Formula & Symmetry & Functional & Density of states within about 0.2 eV of the Fermi energy [states/eV per atom] \\
\hline
orthorhombic CuOSSr & Cmcm, no. 63 & GGA-PBE & 0.186 \\